First-principles data

We ran r²SCAN+rVV10 on antipolar orthorhombic (Pbca) ZrO2 with uncompensated vacancies on 3.12% of the O sites (clamped to the polar phase's (111) plane at 0% biaxial strain, in its own lowest orientation, Zr32O62 cell) and found that its volume per cation site is 33.62 Å³ and its mean in-plane stress (positive if tensile) is 1.0 GPa.